At the r2SCAN+rVV10 with HSE06 band edges level, Fm-3m LiI(100) on F-43m ScNiBi(100), fit 3 shows a valence offset (film less substrate) of -3.53 eV and a conduction offset (film less substrate) of 1.23 eV. At the r2SCAN+rVV10 with HSE06 band edges level, a TiO$_2$(110) [P4$_2$/mnm]/ScVO$_4$(101) [I4$_1$/amd] junction, fit 3 shows a valence offset (film less substrate) of 0.178 eV and a conduction offset (film less substrate) of -0.587 eV. According to r2SCAN+rVV10, AlAs(100) [F-43m] on BeTe(100) [F-43m], fit 2 has a work of separation of 2.68 J/m², a shortest distance across of 2.25 Å and an interface dipole of -0.371 eV. At the r2SCAN+rVV10 level, monolayer WS2 on HfN(100) shows a unrelaxed work of separation of 1.16 J/m², a spacing of 2.83 Å, a work function of the contact of 2.27 eV and a change of vacuum level on adding the sheet of 1.88 eV. According to r2SCAN+rVV10, Fm-3m TiC(100) on Im-3m Fe(100) has a work of separation of 3.16 J/m², a shortest distance across of 1.99 Å and a contact potential of 0.868 eV. According to r2SCAN+rVV10, C(110) [Fd-3m] on BN(110) [F-43m] has a work of separation of 7.44 J/m² and a shortest distance across of 1.53 Å. At the r2SCAN+rVV10 level, CaF$_2$(111) [Fm-3m] on LaNbO$_4$(22-1) [C2/c] shows a work of separation of 1.62 J/m², a shortest distance across of 2.38 Å and an interface dipole of -0.582 eV. At the r2SCAN+rVV10 with HSE06 band edges level, a LiBr(100) [Fm-3m]/ZnO(11-20) [P6$_3$mc] junction shows a valence offset (film less substrate) of -0.0380 eV and a conduction offset (film less substrate) of 3.57 eV. At the r2SCAN+rVV10 level, PdAs$_2$(100) [Pa-3] on Zn$_2$SnO$_4$(001) [Imma] [spinel (100)] (remark: this method failed a lab check: work of separation) shows a work of separation of 1.09 J/m². At the r2SCAN+rVV10 level, Pm-3m ZrRu(111) on P21/c NdS2(011) shows a shortest distance across of 2.36 Å and an interface dipole of 0.713 eV. At the r2SCAN+rVV10 level, 1L-PdSe$_2$/Ca$_2$N (remark: the sheet didn't stay whole) shows a unrelaxed work of separation of 2.57 J/m², a spacing of 2.46 Å, a work function of the contact of 3.59 eV and a change of vacuum level on adding the sheet of 1.26 eV. According to r2SCAN+rVV10 with HSE06 band edges, a CaO(100) [Fm-3m]/SrGd$_2$O$_4$(001) [Pnma] junction (remark: 4f levels left out) has a valence offset (film less substrate) of 0.110 eV and a conduction offset (film less substrate) of 0.334 eV. At the r2SCAN+rVV10 with HSE06 band edges level, I-43d Bi4Ge3O12(100) on 4H SiC(11-20) shows a valence offset (film less substrate) of -1.34 eV and a conduction offset (film less substrate) of 0.0962 eV. According to r2SCAN+rVV10 with HSE06 band edges, 1L-GaTe/Pt(111) (remark: this method failed a lab check: a barrier's change between two contacts, against spectra) has an electron barrier of 0.946 eV and a hole barrier of 1.18 eV. At the r2SCAN+rVV10 with HSE06 band edges level, a MgO(100) [Fm-3m]/NaRhO$_2$(10-11) [R-3m] junction shows a valence offset (film less substrate) of -1.57 eV and a conduction offset (film less substrate) of 1.88 eV. At the r2SCAN+rVV10 with HSE06 band edges level, 1L-ZrSe$_2$/Nb$_2$CS$_2$ (remark: this method failed a lab check: a barrier's change between two contacts, against spectra) shows an electron barrier of 0.732 eV and a hole barrier of 0.310 eV. According to r2SCAN+rVV10, P63/mmc Co(10-10) on C2/m Ni3Sn4(001) has a work of separation of 2.84 J/m², a shortest distance across of 2.31 Å and a contact potential of 0.417 eV. At the r2SCAN+rVV10 level, Pm-3m RuAl(110) on F-43m CuI(110) (remark: this method failed a lab check: work of separation) shows a work of separation of 1.53 J/m². At the DFT (r2SCAN) level, Zr$_2$Al$_4$C$_5$ (#166) shows a net moment of 0.00 μB per atom. According to r2SCAN+rVV10, Co$_2$FeSi(111) [Fm-3m] on MgBr$_2$(0001) [P-3m1] has a shortest distance across of 2.72 Å and an interface dipole of 1.33 eV. According to r2SCAN+rVV10, Pd(001) on BaO-ended BaZrO3(001) (cubic perovskite structure) has a spacing of 2.37 Å. At the r2SCAN+rVV10 with HSE06 band edges level, a BeTe(110) [F-43m]/AlInN$_2$(010) [Pmc2$_1$] [wurtzite (10-10)] junction, fit 3 shows a valence offset (film less substrate) of 1.41 eV and a conduction offset (film less substrate) of 1.28 eV. At the r2SCAN+rVV10 level, NaCl(100) [Fm-3m] on B$_6$O(0001) [R-3m] shows a work of separation of 0.339 J/m², a shortest distance across of 1.93 Å and an interface dipole of -2.10 eV. At the DFT (r2SCAN) level, Ir in contact with a-Al$_2$O$_3$ (remark: a learned potential made the glass; this method failed a lab check: effective work function on HfO₂) shows an effective work function of 4.86 eV. At the r2SCAN+rVV10 level, Fm-3m CdF2(111) on R-3m RbHoS2(11-20) shows a work of separation of 1.19 J/m², a shortest distance across of 2.17 Å and an interface dipole of 0.159 eV. According to r2SCAN+rVV10 with HSE06 band edges, the RuAl(110) [Pm-3m]/NaCl(100) [Fm-3m] interface, fit 2 (remark: this method failed a lab check: a barrier's change between two metals on one substrate) has an electron barrier of 2.39 eV and a hole barrier of 4.29 eV. According to r2SCAN+rVV10, Mo(110) [Im-3m] on MnAs(10-10) [P6$_3$/mmc] has a work of separation of 3.07 J/m², a shortest distance across of 2.49 Å and a contact potential of -0.231 eV. At the DFT (r2SCAN) level, Y$_2$Pa$_3$C$_7$ (#139) shows a bulk modulus of 156 GPa. At the r2SCAN with HSE06 band edges level, Mg$_3$Ba in contact with a-SiO$_2$ (remark: a learned potential made the glass; doubtful) shows a hole barrier of 6.33 eV. At the r2SCAN+rVV10 level, In(101) [I4/mmm] on CdSe(0001)A [P6$_3$mc] shows a shortest distance across of 2.88 Å and an interface dipole of -0.546 eV. At the r2SCAN+rVV10 with HSE06 band edges level, the Co(0001) [P6$_3$/mmc]/V$_2$O$_5$(001) [P2$_1$/m] interface (remark: this method failed a lab check: a barrier's change between two metals on one substrate) shows an electron barrier of 0.356 eV and a hole barrier of 2.48 eV. At the r2SCAN+rVV10 with HSE06 band edges level, a Si(110) [Fd-3m]/BaSiN$_2$(010) [Cmce] junction shows a valence offset (film less substrate) of -0.0628 eV and a conduction offset (film less substrate) of -3.08 eV.